Formula & Symmetry & Case & Method & Remark & Result & experiment \\
\hline
Nb$_4$RhPt$_3$ & P4/mmm, tetragonal & - & PET-OMAD-S (machine-learned potential) & - & shear modulus (Hill average) 108.3 GPa; Young's modulus (Hill average) 279.3 GPa; elastic constant C11 398.8 GPa; elastic constant C12 88.94 GPa; elastic constant C13 165.0 GPa; elastic constant C33 360.0 GPa & - \\
CaIrO3-type magnesium metagermanate & - & Mn substituting for Mg (Mn$_{Mg}$), 1 out of 6 & mBJ & - & net spin moment of the cell 5 μB; largest spin moment on one atom 4.535 μB & - \\
MgMnSi & P4/nmm & (100) surface, 3.8 Å film & GGA-PBEsol & - & density of states within about 0.2 eV of the Fermi level 0.789 states/eV per atom; spin polarisation near the Fermi level -44.54 %; largest spin moment on one atom 2.695 μB & - \\
ScHf$_2$Si$_2$ & P4/mbm, tetragonal & Sn substituting for Si (Sn$_{Si}$), 1 out of 12 & HSE & - & density of states within about 0.4 eV of the Fermi level 0.596 states/eV per atom & - \\
neptunium monosulfide & Pm$\bar{3}$m, cubic & neutral Np vacancy (V$_{Np}$), Np-rich environment, 32 atoms per supercell & SevenNet-l3i5 (machine-learned potential) & - & defect formation energy -0.67 eV & - \\
1T-hafnium disulfide & - & - & r2SCAN+rVV10 & - & lattice constant a 3.630 Å; lattice constant c 5.880 Å & a = 3.632 Å (CdI2 type) \\
alpha-gallium oxide & R$\bar{3}$c, rhombohedral & (0001) slab, thickness t = 9.0 Å & rSCAN & - & electron affinity 3.63 eV & Ga2O3 (C2/m): electron affinity = 4 eV (approximate) \\
mercury chromium selenide & I4$_1$/amd, tetragonal & Au substituting for Hg (Au$_{Hg}$), 1 out of 4 & r²SCAN & - & lattice constant a 7.620 Å; lattice constant c 10.79 Å; mean distance from the doped site to its 4 nearest neighbours 2.565 Å; change in volume per atom -1.329 % & - \\
Ti2RhN & R-3m & - & HSE & - & calculated band gap 0.00 eV & - \\
InGaTeS & Ima2 & - & r²SCAN & - & volume 27.5 Å³/atom & - \\
Ba10Bi4O3 & I4/mmm & - & r²SCAN & - & density of states within about 0.4 eV of the Fermi level 0.480 states/eV per atom & - \\
In$_8$SeS$_7$ & Pm, monoclinic & Br substituting for S (Br$_{S}$) (site 1 of 7), 1 out of 14 & GGA-PBEsol & doubtful: it relaxed to a cell whose proportions differ from the given one's by over 8% & substitution energy 0.51 eV & - \\
TiCo & - & film, in (001) orientation,, ≈8 Å thick, Co → Ir substitution at the outermost Co sites & HSE & - & density of states within about 0.2 eV of the Fermi level 0.353 states/eV per atom & - \\
Hf$_2$AlGe$_4$ & P$\bar{4}$m2, tetragonal & W substituting for Hf (W$_{Hf}$), 1 out of 8 & TM & - & density of states within about 0.4 eV of the Fermi level 0.285 states/eV per atom & - \\
Ti4Ni5Ag3Al4 & P-43m & - & vdW-DF2 & - & density of states within about 0.4 eV of the Fermi level 0.681 states/eV per atom & - \\
LaIrGe$_2$ & - & film, in (001) orientation,, ≈9 Å thick, Ir → Pt substitution at the outermost Ir sites & BLYP & - & density of states within about 0.2 eV of the Fermi level 0.470 states/eV per atom & - \\